DFT results

[r2SCAN+rVV10] PH₃ on clean Ta(110), coverage 0.81 per nm², reacted: split into P (on Ta) and 3 × H (on Ta), 3 P-H bonds opened: shortest bond from adsorbate P to surface Ta = 2.43 Å, shortest bond from adsorbate H to surface Ta = 1.96 Å